Simulation summary

Q: What does B2GP-PLYP-D3(BJ)//ωB97X-D3(BJ) give for the gas-phase dissociative electron attachment e⁻ + CoCp(CO)(SMe2) → CoCp(CO)⁻ + Me2S (remark: not checked against measurements; the double hybrid and the other functionals disagree; a ground state's spin is unsure)?
A: The thermochemical threshold energy at 0 K is 1.30 eV.

Q: What does r2SCAN give for an In atom (bonded to 5 O; 3.37 Å from the defect) at interstitial H (charge -1; as H on metal; nearest metals Zn at 1.6 Å, In at 2.1 Å, In at 2.6 Å, In at 3.0 Å and In at 3.4 Å) in amorphous oxide with a metal composition of In:Ga:Zn = 2:1:2 (remark: not checked against measurements; a learned potential made the glass; usually not the lowest form at this charge; without the cell's charged background, about 0.2 eV higher per unit of positive charge; with the core hole its sign may differ)?
A: The initial-state In 1s binding-energy shift (relative to its element's mean in the defect-free film) is -0.21 eV and the initial-state In 1s binding-energy shift (relative to the same atom without the defect) is 0.01 eV.

Task: estimate the r2SCAN ΔSCF on r2SCAN+rVV10 geometries result for an N atom (bonded to 2 C and Si; one of 2 alike) of intact adsorbed SiH2(NEt2)2 on uncovered (0001) face of ruthenium (at a coverage of 0.63/nm²) (remark: not checked against measurements; at best metastable, as a reacted form is lower).
Answer: core-level N 1s binding-energy shift (relative to N bonded to 2 C and Si in gaseous SiH2(NEt2)2, after adding the adsorbate-free surface's work function) -0.15 eV, initial-state part of the N 1s shift (relative to N bonded to 2 C and Si in gaseous SiH2(NEt2)2, after adding the adsorbate-free surface's work function) 1.68 eV and final-state (screening) part of the N 1s shift (relative to N bonded to 2 C and Si in gaseous SiH2(NEt2)2, after adding the adsorbate-free surface's work function) -1.83 eV

Q: What does r2SCAN+rVV10 give for rhenium at the coincidence interface joining Mo(110) to a graphene bilayer (most compressed Mo lattice site, one substitutional solute per 1.12 nm² of interface, 16:22 surface-cell coincidence, 6.2° rotation between lattices, graphene strain -0.1% / -2.6%) (remark: not checked against measurements; an idealized interface, with no sites tried inside the graphene)?
A: The segregation energy from a substitutional site in bulk Mo (negative if bound) is 0.33 eV.

Task: estimate the r2SCAN on HSE06 geometries result for an iron atom occupying a gallium lattice site complexed with a sulfur atom occupying a nitrogen lattice site in wurtzite GaN (P6₃mc, hexagonal) (charge +1, spin 5/2, about C3v symmetry, nucleus: Ga with 4 N at 1.94 to 1.96 Å, 3.23 Å from the atom with the most spin, mean of 6 alike) (remark: the isotropic part lacks core polarization; in a test radical the isotropic part was over 25% off the all-electron value).
Answer: isotropic ⁶⁹Ga hyperfine coupling a 8.77 MHz and axial ⁶⁹Ga hyperfine coupling b (A∥ = a + 2b) 1.20 MHz

Task: estimate the RPBE on rescaled r2SCAN geometries result for an unsupported (100) film with a thickness of 0.98 nm, made of Al1 Nb3 (Pm3̄n, cubic) (7-atomic-layer film at 300 K, mixed Al–Nb termination at each surface, current flow along the less conducting <100> direction in the film plane) (remark: not checked against measurements; functionals differ widely on its moments).
Answer: ballistic conductance per width (Fermi level shifted by -0.2 eV) 6.00 G₀/nm, ballistic conductance per width (Fermi level shifted by -0.1 eV) 6.03 G₀/nm, ballistic conductance per width (Fermi level shifted by +0.1 eV) 4.77 G₀/nm and ballistic conductance per width (Fermi level shifted by +0.2 eV) 4.73 G₀/nm

Task: estimate the RPBE on rescaled r2SCAN geometries result for Cl trapped at a vacancy of Co in CoSi (P213) (Cl next to 5 Si and 2 Co) (remark: not checked against measurements; the small cell strains the interstitial, raising its energy).
Answer: binding energy of interstitial Cl to the vacancy (positive if they attract, without zero-point energy) 3.46 eV and binding energy of interstitial Cl to the vacancy (positive if they attract, with zero-point energy from r2SCAN) 3.49 eV

Task: estimate the r2SCAN result for the 10 O atoms (those within 4 Å of the defect) at interstitial H (charge -1; as H on metal; nearest metals Zn at 1.7 Å, Ga at 1.8 Å, Zn at 2.6 Å, Ga at 2.7 Å and Zn at 2.7 Å) in amorphous gallium-zinc oxide (1:1 Ga:Zn) (remark: not checked against measurements; a learned potential made the glass; usually not the lowest form at this charge; without the cell's charged background, about 0.2 eV higher per unit of positive charge).
Answer: mean initial-state O 1s binding-energy shift (relative to the same atoms without the defect) -0.29 eV

Task: estimate the r2SCAN+rVV10 result for wurtzite AlN co-doped with Sr (4.17% of cation sites) and Ti (4.17% of cation sites) (σ = 0, Al₄₄Sr₂Ti₂N₄₈ SQS (one configuration), homogeneous P reversal, wurtzite → h-BN-like → inverted wurtzite).
Answer: volume per cation site (at the transition state) 20.40 Å³, c/a ratio (at the transition state) 1.286 and calculated band gap (at the transition state) 1.8 eV

Q: What does r2SCAN on HSE06 geometries give for a lanthanum atom occupying an aluminum lattice site complexed with an yttrium atom occupying an aluminum lattice site in α-Al₂O₃ (R3̄c, rhombohedral) (charge +1, spin 1/2, about C1 symmetry, nucleus: O with 2 Al at 1.88 to 1.95 Å, 1 O at 2.12 Å, 1 La at 2.20 Å and 1 Y at 2.26 Å, 2.12 Å from the atom with the most spin)?
A: The quadrupole coupling eQVzz/h of ¹⁷O is -5.84 MHz and the net spin on the atom (in its Voronoi cell) is 0.382 electrons.

Q: What does rev-vdW-DF2 give for cyclo[CH₂CHCHCHCHCHCHCH]_ad + O_ad → cyclo[CCHCH₂CHCHCHCHCH]_ad + OH_ad on the (100) surface of Rh (remark: this method missed its lab check)?
A: The activation barrier from the separately adsorbed reactants is 1.03 eV.

Task: estimate the HSE06 result for oxygen interstitial near the heterointerface of an amorphous ZrO₂ film on amorphous Al₂O₃ (distance to interface 2 = 2.6 Å, in a-Al₂O₃, local coordination 2 Al + 1 O at q = +2, 3 Al at q = -2) (remark: one site in one model; shallow levels aren't counted; the defect moves or rebonds away from this site; its depth differs with its charge).
Answer: stable charge with the Fermi level at the VBM of amorphous ZrO2 2 e and stable charge with the Fermi level at the CBM of amorphous ZrO2 -2 e

Q: What does CCSD(T)//PBE0-D3(BJ) give for the gas-phase reaction cyclo[CH2CH2CHCHCHCHCHCH] → cyclo[CCCH2CH2CHCHCHCH] + H2 (remark: not checked against measurements)?
A: The reaction enthalpy at 298 K is 133.4 kJ/mol.

Task: estimate the LC-ωPBE-D3(BJ)/SMD//B3LYP-D4 with no outer waters result for the aqueous conversion of [Al(C2H4NO2)(H2O)4]²⁺ (octahedral, singlet, ligand bound by 1 amine N and 1 carboxyl O) to [Al(C2H5NO2)(OH)(H2O)4]²⁺ (octahedral, singlet, ligand bound by 1 carboxyl O, protonated at amine N) (balanced by liquid water; ligand, in any protonation state: glycinate) (remark: not checked against measurements).
Answer: standard Gibbs energy change at 25 °C 7.8 kJ/mol

Q: What does PBEsol give for structurally amorphous Ta₅₄Al₃₆N₁₀ (melted and then quenched) (remark: a learned potential made the glass)?
A: The shortest distance from N to the nearest N is 2.52 Å, the shortest distance from N to the nearest Al is 1.90 Å, the shortest distance from N to the nearest Ta is 2.02 Å, the shortest distance from Al to the nearest Al is 2.45 Å, the shortest distance from Al to the nearest Ta is 2.55 Å and the shortest distance from Ta to the nearest Ta is 2.53 Å.

Q: What does transition-state theory on PBEsol with r2SCAN+rVV10's prefactor give for the isolated Al adatom on Ir(111) at an A step (square microfacet) (remark: the same calculation in r2SCAN+rVV10 missed its lab check on barriers; the prefactor is assumed, and may be tenfold off)?
A: The rate per path of descending the step by exchange (25 °C) is 8.9 s⁻¹, the rate per path of descending the step by exchange (100 °C) is 2000 s⁻¹, the rate per path of descending the step by exchange (250 °C) is 970000 s⁻¹ and the rate per path of descending the step by exchange (400 °C) is 3e+07 s⁻¹.